bare Cu(111) slab, full inhibitor layer of 1,3-diisopropylimidazol-2-ylidene (bound by IiPr → IiPr*), 1.48 nm² cell, 1.3 molecules per nm² | r2SCAN+rVV10 | diameter of the largest gap after removing the most weakly bound molecule 7.0 Å | fractional surface coverage by the molecules' van der Waals spheres 0.72 | largest pinhole diameter 2.8 Å | mean vertical distance from the surface to the molecules' topmost atoms 5.4 Å
bare W(110) slab, full inhibitor layer of ethanethiol (bound by EtSH → C2H5S* + ½ H2), 1.48 nm² cell, 6.1 molecules per nm² | r2SCAN+rVV10 (remark: the full layer's count is a toss-up) | diameter of the largest gap after removing the most weakly bound molecule 3.2 Å | fractional surface coverage by the molecules' van der Waals spheres 0.99 | largest pinhole diameter 0.3 Å | mean vertical distance from the surface to the molecules' topmost atoms 5.5 Å
bare Mo(110), full inhibitor layer of FC6H4NH2 (bound by FC6H4NH2 → C6H5NF* + ½ H2), 1.54 nm² cell, 2.6 molecules per nm² | r2SCAN+rVV10 (remark: the full layer is bonded otherwise than a lone molecule) | diameter of the largest gap after removing the most weakly bound molecule 4.7 Å | fractional surface coverage by the molecules' van der Waals spheres 0.94 | largest pinhole diameter 1.2 Å | mean vertical distance from the surface to the molecules' topmost atoms 3.3 Å
amorphous Al2O3 with 7.2 OH per 100 Å² of surface, full inhibitor layer of butyltrihydroxysilane (bound by Si(nBu)(OH)3 + OH* → SiC4H11O3* + H2O), 1.11 nm² cell, 3.6 molecules per nm² | r2SCAN+rVV10 (remark: one patch of a glass that a learned potential made; sensitive to the site; the slab has a lower form) | diameter of the largest gap after removing the most weakly bound molecule 2.9 Å | fractional surface coverage by the molecules' van der Waals spheres 0.94 | largest pinhole diameter 1.1 Å | mean vertical distance from the surface to the molecules' topmost atoms 5.7 Å
bare Pt(111), full inhibitor layer of bis(dimethylamino)dimethylsilane (bound by SiMe2(NMe2)2 → SiC6H17N2* + ½ H2), 1.67 nm² cell, 1.2 molecules per nm² | r2SCAN+rVV10 (remark: another form might fill its gaps) | diameter of the largest gap after removing the most weakly bound molecule 7.9 Å | fractional surface coverage by the molecules' van der Waals spheres 0.64 | largest pinhole diameter 6.0 Å | mean vertical distance from the surface to the molecules' topmost atoms 5.2 Å
wurtzite CoO(0001) with 5.7 bridging OH per nm² (a model of native cobalt oxide), full inhibitor layer of acetylacetone (enol) (bound by Hacac + OH* → C5H7O2* + H2O), 1.40 nm² cell, 2.8 molecules per nm² | r2SCAN+rVV10 | diameter of the largest gap after removing the most weakly bound molecule 4.8 Å | fractional surface coverage by the molecules' van der Waals spheres 0.83 | largest pinhole diameter 2.5 Å | mean vertical distance from the surface to the molecules' topmost atoms 3.5 Å
amorphous Si2N2O substrate exposing 1.7 NH2, 3.4 OH and 3.4 NH sites per square nanometer, full inhibitor layer of butanethiol (bound by BuSH + NH2* → C4H9S* + NH3), 1.18 nm² cell, 1.7 molecules per nm² | r2SCAN+rVV10 (remark: another form might fill its gaps; one patch of a glass that a learned potential made; the slab has a lower form; this layer may not form) | diameter of the largest gap after removing the most weakly bound molecule 7.0 Å | fractional surface coverage by the molecules' van der Waals spheres 0.57 | largest pinhole diameter 5.3 Å | mean vertical distance from the surface to the molecules' topmost atoms 3.6 Å
bare TiN(100), full inhibitor layer of benzotriazole (bound by benzotriazole → C6H4N3* + ½ H2), 1.78 nm² cell, 5.0 molecules per nm² | r2SCAN+rVV10 (remark: its electronic state is in doubt) | diameter of the largest gap after removing the most weakly bound molecule 1.3 Å | fractional surface coverage by the molecules' van der Waals spheres 1 | largest pinhole diameter 0.3 Å | mean vertical distance from the surface to the molecules' topmost atoms 7.1 Å
amorphous SiO2 with 4.1 OH per 100 Å² of surface, full inhibitor layer of phenol (bound by phenol + OH* → C6H5O* + H2O), 1.45 nm² cell, 4.1 molecules per nm² | r2SCAN+rVV10 (remark: one patch of a glass that a learned potential made; the slab has a lower form; this layer may not form) | diameter of the largest gap after removing the most weakly bound molecule 3.1 Å | fractional surface coverage by the molecules' van der Waals spheres 0.88 | largest pinhole diameter 2.5 Å | mean vertical distance from the surface to the molecules' topmost atoms 3.8 Å
amorphous HfO2 with 6.7 OH per nm², full inhibitor layer of iodoethane (bound by EtI → C2H5* + I*), 1.19 nm² cell, 1.7 molecules per nm² | r2SCAN+rVV10 (remark: one patch of a glass that a learned potential made) | diameter of the largest gap after removing the most weakly bound molecule 6.7 Å | fractional surface coverage by the molecules' van der Waals spheres 0.51 | largest pinhole diameter 4.7 Å | mean vertical distance from the surface to the molecules' topmost atoms 1.7 Å
bare Ru(0001) slab, full inhibitor layer of ethanol (bound by EtOH → C2H5O* + ½ H2), 1.57 nm² cell, 5.7 molecules per nm² | r2SCAN+rVV10 | diameter of the largest gap after removing the most weakly bound molecule 1.6 Å | fractional surface coverage by the molecules' van der Waals spheres 0.93 | largest pinhole diameter 1.1 Å | mean vertical distance from the surface to the molecules' topmost atoms 4.6 Å